Simulation summary

We ran DFT (r2SCAN) on monoclinic Ni2Y8S (space group #12) and found that its magnetic moment per atom is 0.00 μB per atom. When rhombohedral KNiC2O6 (space group #148) is calculated with r2SCAN+U, the magnetic moment per atom is 0.10 μB per atom. We ran r2SCAN+U on monoclinic MnBaB2O5 (space group #14) and found that its magnetic moment per atom is 0.00 μB per atom. When tetragonal CoSc2La (space group #123) is calculated with DFT (r2SCAN), the magnetic moment per atom is 0.07 μB per atom. When monoclinic FeNaRbCl4 (space group #4) is calculated with r2SCAN+U+rVV10, the magnetic moment per atom is 0.00 μB per atom. We ran r2SCAN+U+rVV10 on triclinic TiTlK2Cl6 (space group #2) and found that its magnetic moment per atom is 0.10 μB per atom. We ran DFT (r2SCAN) on La2ZnGe2 (space group C2/m) and found that its magnetic moment per atom is 0.10 μB per atom. We ran DFT (r2SCAN) on rhombohedral PaBa3O6 (space group #148) and found that its magnetic moment per atom is 0.10 μB per atom. When TlMnTiS3 (space group Cmcm) is calculated with DFT (r2SCAN), the magnetic moment per atom is 0.00 μB per atom. We ran r2SCAN+U on monoclinic MoPbP2O8 (space group #15) and found that its magnetic moment per atom is 0.00 μB per atom. We ran r2SCAN+rVV10 on rhombohedral Eu2PbI6 (space group #166) and found that its magnetic moment per atom is 1.56 μB per atom. When triclinic CrSn2V3P6O24 (space group #1) is calculated with r2SCAN+U, the magnetic moment per atom is 0.19 μB per atom. When monoclinic YLa2Ge2 (space group #12) is calculated with DFT (r2SCAN), the magnetic moment per atom is 0.00 μB per atom. When orthorhombic Sn3AlV12 (space group #47) is calculated with DFT (r2SCAN), the magnetic moment per atom is 0.00 μB per atom. When monoclinic Sn2CoLa4 (space group #11) is calculated with DFT (r2SCAN), the magnetic moment per atom is 0.00 μB per atom. We ran DFT (r2SCAN) on Nb2Mn3Co (space group R-3m) and found that its magnetic moment per atom is 0.00 μB per atom. When orthorhombic Co5Mn3 (space group #65) is calculated with DFT (r2SCAN), the magnetic moment per atom is 2.26 μB per atom. When triclinic Ta3VP6O24 (space group #1) is calculated with r2SCAN+U, the magnetic moment per atom is 0.06 μB per atom. We ran DFT (r2SCAN) on orthorhombic Sn6Fe3Ba (space group #63) and found that its magnetic moment per atom is 0.00 μB per atom. When orthorhombic GaSc3S (space group #62) is calculated with DFT (r2SCAN), the magnetic moment per atom is 0.00 μB per atom. We ran DFT (r2SCAN) on rhombohedral MgSc2O (space group #160) and found that its magnetic moment per atom is 0.00 μB per atom. When tetragonal AlNi9Si2 (space group #123) is calculated with DFT (r2SCAN), the magnetic moment per atom is 0.12 μB per atom. When Fe3Ta2S8 (space group Pbam) is calculated with DFT (r2SCAN), the magnetic moment per atom is 0.46 μB per atom. We ran r2SCAN+U on K2NaNpO4 (space group P2/m) and found that its magnetic moment per atom is 0.25 μB per atom. When tetragonal Co5HfY4 (space group #123) is calculated with DFT (r2SCAN), the magnetic moment per atom is 0.00 μB per atom. When orthorhombic Mn2LaSr3O8 (space group #38) is calculated with r2SCAN+U, the magnetic moment per atom is 0.50 μB per atom. We ran DFT (r2SCAN) on monoclinic InFe2MnC (space group #12) and found that its magnetic moment per atom is 0.00 μB per atom. We ran r2SCAN+U+rVV10 on tetragonal MnRbI2Cl (space group #123) and found that its magnetic moment per atom is 0.00 μB per atom. When monoclinic OsTlNaCl6 (space group #5) is calculated with r2SCAN+rVV10, the magnetic moment per atom is 0.00 μB per atom. When tetragonal MgCa2Ba (space group #123) is calculated with DFT (r2SCAN), the magnetic moment per atom is 0.00 μB per atom. When monoclinic UK2GeTe4 (space group #10) is calculated with r2SCAN+rVV10, the magnetic moment per atom is 0.00 μB per atom. When triclinic Ti8MgO16 (space group #1) is calculated with r2SCAN+U, the magnetic moment per atom is 0.08 μB per atom.